Computed values

[Ca(C2HO4)(H2O)6]+ in water, dodecahedral, singlet, ligand bound by 2 carboxyl O, protonated at carboxyl O; ligand, in any protonation state: oxalate by ωB97M-V/SMD//B3LYP-D4 with 12 explicit outer waters => total intrinsic atomic orbital charge on the outer waters 0.38 e
dissociation of adsorbed N2H4 into adsorbed NH2NH and H on Cl-precovered Mo(110) (5.3 Cl atoms per nm²), 1.12 nm² cell by harmonic transition-state theory on RPBE//rev-vdW-DF2 (remark: the layer rearranges into a higher form than its reference, and a lower one may exist; any barrier to entering the layer is left out) => log10 of the reaction probability per collision from the gas (300 °C, if the layer doesn't block it) -5.7
diamond cubic Si (space group Fd-3m), Bi on Si's site next to S on Si's site, net spin 0 μB at charge +1 and 1 μB at charge 0 by DFT (r2SCAN) (remark: it has rearranged away from the named sites; depends on the cell's size; such values missed their lab check) => relaxation energy (charge +1, from the geometry of charge 0) 0.03 eV, Huang Rhys factor (charge +1, from the geometry of charge 0) 1.1, effective phonon energy (charge +1, along the +1/0 configuration coordinate) 30 meV, relaxation energy (charge 0, from the geometry of charge +1) 0.03 eV, Huang Rhys factor (charge 0, from the geometry of charge +1) 0.99, effective phonon energy (charge 0, along the +1/0 configuration coordinate) 28 meV
reaction Ru(EtCp)2* → Ru(cyclo[C(CHCH3)CHCHCHCH])(EtCp)* + H* on Ru(0001) precovered with 3.8 CO per nm², 1.59 nm² cell by harmonic transition-state theory on rev-vdW-DF2 (remark: this method missed its lab check on clean surfaces' barriers; any barrier to entering the layer is left out; may be too fast, as any rise to the separated fragments isn't counted) => log10 of the reaction probability per collision from the gas (300 °C, if the layer doesn't block it) 0.0
reaction SiF* → F* + Si* on Si-terminated tetragonal WSi2(112) precovered with 12.1 O per nm², 1.24 nm² cell by optB88-vdW//rev-vdW-DF2 (remark: the same calculation in rev-vdW-DF2 missed its lab check on clean surfaces' barriers; the surface itself rearranges; the layer rearranges into a higher form than its reference, and a lower one may exist; an adsorbed state may be short-lived; may include a further rebuilding of the surface) => activation barrier from the adsorbed reactant 0.48 eV
4H-SiC (space group P63mc), Ge on Si's site next to Mg on Si's site, on the hexagonal site of Si and the quasi-cubic site of Si, net spin 2 μB at charge 0 and 1 μB at charge -1 by DD-r2SCAN (remark: the pair isn't bound at some charges) => mass-weighted displacement ΔQ between the charge states (0/-1) 0.74 amu^½ Å, largest displacement of an atom between the charge states (0/-1) 0.07 Å
cyclo[CH2CH2CH2CH2CHCH](ads) on Ir(100) by rev-vdW-DF2 (remark: this method missed its lab check on binding energies) => harmonic free energy of adsorption at 10 Pa (200 °C) -0.52 eV, harmonic free energy of adsorption at 10 Pa (300 °C) -0.24 eV, harmonic free energy of adsorption at 10 Pa (400 °C) 0.03 eV
MeOH adsorbed on amorphous Ta2O5 with 4.7 OH per nm², coverage 0.79 per nm², intact by ωB97M-V//r2SCAN+rVV10 (remark: not checked against measurements; one small patch, and a learned potential made the glass; the surface is metastable, as it has a lower form) => adsorption energy (negative if bound) -1.08 eV
the first transition state in the aqueous cleavage of the Ge-O bond of Ge(OGeH3)2(OH)-OGeH3 (a cluster model of GeO2) by water, 3 further explicit waters, in pure water, associative path; at this point: Ge-O forms and 2 H transfers by ωB97M-V/SMD//B3LYP-D4 => Ge-O Wiberg bond order (bond to the leaving group) 0.68, intrinsic atomic orbital charge on the central Ge 1.69 e, intrinsic atomic orbital charge on the leaving O -0.92 e, Ge-O Wiberg bond order (forming bond) 0.56
amorphous Ga-Zn oxide (Ga:Zn = 1:5), O atom (bonded to 1 Ga and 2 Zn; 3.23 Å from the defect) at interstitial H (charge -1; as H on metal; nearest metals Zn at 1.7 Å, Zn at 1.7 Å, Zn at 2.2 Å, Zn at 2.8 Å and Zn at 3.4 Å) by DFT (r2SCAN) (remark: such values missed their lab check; a learned potential made the glass; usually not the lowest form at this charge; the sign means little, as η is near 1) => quadrupole coupling C_Q of ¹⁷O -3.81 MHz, field-gradient asymmetry η 0.98
clean MgO(100), ordered monolayer of the alcohol C4H10O (R-OH → RO* + H*, R = butyl, H* on a surface anion), 3.79 molecules per nm², 1 per cell by r2SCAN+rVV10 on rev-vdW-DF2 geometries (remark: this kind of calculation missed its lab check; such changes were mostly too negative; protons moved, so the layer isn't quite the equation's product) => change in work function on coating (the step in the vacuum level, with no band bending) -0.35 eV
(Li, Ta)-codoped w-AlN with Li on 12.5% and Ta on 12.5% of cation sites, stress-free, one quasi-random Al36Li6Ta6N48 cell, uniform polarization reversal through the layered hexagonal structure by HSE06 on r2SCAN+rVV10 geometries => calculated band gap (at the transition state) 1.3 eV
amorphous indium-zinc oxide (1:1 In:Zn), Zn atom (bonded to 3 O and 1 H; to 4 O without the defect; 1.77 Å from the defect) at an O vacancy holding one H (charge -1; as H on metal; the missing O was bonded to 1 In and 2 Zn; nearest metals Zn at 1.7 Å, In at 1.9 Å, Zn at 2.0 Å, Zn at 3.1 Å and Zn at 3.4 Å) by DFT (r2SCAN) (remark: not checked against measurements; a learned potential made the glass; it may ionize in a larger cell; metals trap two of the electrons, and in HSE06 such forms are almost never as stable as charge +1; without the cell's charged background, about 0.2 eV higher per unit of positive charge; with the core hole its sign may differ) => initial-state Zn 1s binding-energy shift (relative to its element's mean in the defect-free film) 0.26 eV, initial-state Zn 1s binding-energy shift (relative to the same atom without the defect) 0.13 eV
V_O + H near the interface of a-Al2O3 on a-SiO2, 5.2 Å into the amorphous Al2O3 from interface 1 by hybrid DFT (HSE06) (remark: one site in one model; this method missed its lab check) => isotropic Al-27 hyperfine coupling of the atom with the most spin (charge state 0) 374.3 MHz
sinoite (Si2N2O), manganese substitutional on silicon, charge +1, spin 1, about C1 symmetry, nucleus: N with 1 Mn at 1.76 Å and 2 Si at 1.76 Å, 1.76 Å from the atom with the most spin, the higher in isotropic coupling's size of 2 such by hybrid DFT (HSE06) => principal ¹⁴N hyperfine value (smallest in size) -0.20 MHz, principal ¹⁴N hyperfine value (middle in size) -3.39 MHz, principal ¹⁴N hyperfine value (largest in size) -8.15 MHz, core-polarization part of the isotropic ¹⁴N hyperfine coupling 0.10 MHz
interstitial chlorine in an a-HfO2 stack contacted on both sides by TiN(001) electrodes, 2.3 Å from the electrode's outer plane at interface 1, 8.6×10¹³ per cm² by hybrid DFT (HSE06) (remark: one site in one model; the defect moves or rebonds away from this site; includes a wider rearrangement of the stack; only its sign was checked against measurements) => shift of the electron barrier (positive if the effective work function rises) 0.07 eV
Al dangling bond (backed by three N) with added NH2 near the interface of Si3N4 on the polar faces of Al0.25Ga0.75N, 0.7 Å into the Al0.25Ga0.75N from interface 1, the metal face, (0001), of Al0.25Ga0.75N against Si3N4 by DFT (r2SCAN) (remark: one site in one model; the site was built around H, so may be tight; a lower structure may be missing; its depth differs with its charge; not checked against measurements) => binding energy (positive if bound) relative to a free NH2 radical (charge 0 before and after) 3.59 eV, binding energy (positive if bound) relative to a free NH2 radical (Fermi level at the VBM of Al0.25Ga0.75N) 1.07 eV, binding energy (positive if bound) relative to a free NH2 radical (Fermi level at mid-gap of Al0.25Ga0.75N) 2.52 eV, binding energy (positive if bound) relative to a free NH2 radical (Fermi level at the CBM of Al0.25Ga0.75N) 3.59 eV
Ti2CN (space group I41/amd), cadmium substitutional on titanium, an ordered alloy by PBEsol on r2SCAN geometries (remark: not checked against measurements) => solution energy (against bulk Cd and bulk Ti) 6.85 eV
reaction Ni(iPr-amd)2* → Ni(iPr-amd)* + iPr-amd* on Al/Ni-terminated NiAl(110) precovered with 12.2 Al per nm², 1.64 nm² cell, iPr-amd: N,N'-diisopropylacetamidinate by harmonic transition-state theory on optB88-vdW//rev-vdW-DF2 (remark: the same calculation in rev-vdW-DF2 missed its lab check on clean surfaces' barriers; the saddle has no imaginary mode on a rigid slab; the surface itself rearranges; may be too fast, as any rise to the separated fragments isn't counted) => log10 of the reaction probability per collision from the gas (300 °C) 0.0
monoclinic HfO2 (space group P21/c), S on O's site next to Zr on Hf's site, charge -1, spin 1/2, on the O site with 3 Hf at a mean 2.08 Å, about C1 symmetry, nucleus: Hf with 7 O at 2.05 to 2.25 Å, 3.49 Å from the atom with the most spin by hybrid DFT (HSE06) (remark: hardly checked against measurements for such a metal; the isotropic part lacks core polarization) => isotropic ¹⁷⁷Hf hyperfine coupling a 7.14 MHz, axial ¹⁷⁷Hf hyperfine coupling b (A∥ = a + 2b) -0.28 MHz
glassy CaMgSi2O6, reaction Ca-O + H2 → Ca-H + H-O of one molecule with one Ca-O bond, at one 2.47 Å bond picked as typical, with the attacked Ca bonded to 5 O, and the leaving O to 1 Si, 2 Mg and 1 Ca at angles of 92°, 97° and 117° to the bond by rev-vdW-DF2 on r2SCAN+rVV10 geometries (remark: barely checked against measurements; a learned potential made the glass; other bonds change too; probably about 0.2 eV too low, to judge by coupled cluster on molecules; the search is unsure in glasses with a metal; includes a lasting rearrangement of the glass) => transition-state energy (relative to the free gas and the empty glass) 2.69 eV
bare AlN(10-10), reacted trisilylamine (split into H7NSi3 (on N) and 2 × H (on Al)), coverage 1.08 per nm² by r2SCAN on r2SCAN+rVV10 geometries (remark: other products may be lower) => shift of the vacuum level by the adsorbate (relative to the adsorbate-free surface) 0.05 eV
ordered Hf0.5Zr0.5O2 (space group Pc), titanium substitutional on hafnium paired with a lanthanum substitutional on zirconium, polar orthorhombic phase, Hf and Zr in alternate (001) planes, charge -2, spin 1/2, about C1 symmetry, nucleus: Zr with 7 O at 2.05 to 2.26 Å, 3.47 Å from the atom with the most spin by DD-PBE0 on HSE06 geometries => net spin on the atom (in its Voronoi cell) 0.001 electrons
PdCu3 (100) surface (space group Pm-3m), L12 structure, 18.4 Å slab, relaxed in the 1×1 cell, cut between atomic planes 1.84 Å apart, with Cu outermost on one side and Cu and Pd on the other, on the side cut with Cu outermost, for the Pd atom 1.78 Å below the outermost atom by DFT (r2SCAN) => outward displacement from the bulk site 0.03 Å, lateral displacement from the bulk site 0.00 Å, Bader charge -0.37 e, shortest Pd-Cu distance 2.556 Å
antipolar orthorhombic (Pbca) HfO2 co-doped with 3.12 cat.% Mg and 6.25 cat.% Nb, stress-free, one quasi-random Hf29Nb2MgO64 cell by r2SCAN+rVV10 => effective coordination number of O 3.4, mean bond length of O 2.124 Å
surface reaction RuF5* → RuF4* + F* on aluminum-terminated RuAl(100) precovered with 4.7 C2H5/nm², 1.07 nm² cell by harmonic transition-state theory on RPBE//rev-vdW-DF2 (remark: the layer rearranges into a higher form than its reference, and a lower one may exist; it may split as it lands; may be too fast, as any rise to the separated fragments isn't counted) => log10 of the forward rate constant in s⁻¹ (200 °C) 5.3, log10 of the forward rate constant in s⁻¹ (300 °C) 6.7, log10 of the forward rate constant in s⁻¹ (400 °C) 7.7
amorphous In-Ga-Zn oxide (In:Ga:Zn = 1:3:6), O atom (neighbours Ga at 1.93 Å (which has 4 O), Zn at 1.97 Å (4 O), Zn at 1.99 Å (3 O), In at 2.16 Å (5 O); 2.54 Å from the defect) at an O vacancy (charge +2; the missing O was bonded to 1 Ga and 3 Zn; nearest metals Zn at 2.0 Å, Zn at 2.5 Å, Zn at 2.8 Å, Zn at 2.8 Å and Ga at 3.0 Å) by r2SCAN with a full core hole (remark: such values missed their lab check; a learned potential made the glass; includes a lasting rearrangement of the glass) => shift of the onset of the O K-edge absorption (relative to the same atom without the defect) 0.04 eV, shift of the centroid of the O K-edge absorption (relative to the same atom without the defect) -0.18 eV
hafnon (HfSiO4), oxygen vacancy paired with silicon on the hafnium site, charge -2, C1 symmetry, atom: the defect's Si, with 3 O as neighbours by DFT (r2SCAN) => on-site force constant (stiffest axis, with all other atoms held) 11.4 eV/Å², on-site force constant (middle axis, with all other atoms held) 9.50 eV/Å², on-site force constant (softest axis, with all other atoms held) 8.31 eV/Å²
monoclinic ZrO2, hafnium substitutional on zirconium paired with a germanium substitutional on zirconium, charge +1, spin 1/2, about C1 symmetry, nucleus: O with 3 Zr at 2.06 to 2.15 Å, 2.62 Å from the atom with the most spin by DD-PBE0 on HSE06 geometries => isotropic ¹⁷O hyperfine coupling a -10.3 MHz, axial ¹⁷O hyperfine coupling b (A∥ = a + 2b) -13.0 MHz, quadrupole coupling eQVzz/h of ¹⁷O -0.76 MHz, net spin on the atom (in its Voronoi cell) 0.076 electrons
low-cristobalite SiO2 (101) facet terminated by single silanols at 4.9/nm², O atom (in C2H6ClO3Si; bonded to O and Si) of the adsorbed product of the step O-SiMe2Cl* + O3 → O-SiMeCl(OOOMe)* (earlier: SiMe2Cl2 binds at O-H and loses Cl as HCl), coverage 0.61 per nm² by PBEsol ΔSCF on r2SCAN+rVV10 geometries (remark: not checked against measurements; the product may have lower forms; less sure, as electrons probably drifted into a level that the hole pulls down) => core-level O 1s binding-energy shift (relative to O bonded to O in gaseous O3) -3.02 eV
h-BN (space group P63/mmc), oxygen substitutional on nitrogen paired with an oxygen substitutional on nitrogen, at the measured lattice, charge 0, C1 symmetry, atom: the defect's O with the longer distance to its nearest B, with 2 B as neighbours by DFT (r2SCAN) => single-atom (Einstein) wavenumber (stiffest axis, with all other atoms held) 950 cm-1, single-atom (Einstein) wavenumber (middle axis, with all other atoms held) 691 cm-1, single-atom (Einstein) wavenumber (softest axis, with all other atoms held) 327 cm-1
atomic N adsorbed on diamond(111), with one H on each top C atom, coverage 1.14 per nm², reacted: NH (with H from the surface, on C) by RPBE-D3//r2SCAN+rVV10 (remark: not checked against measurements; other products may be lower) => reactive adsorption energy from the gas (negative if exothermic) -2.89 eV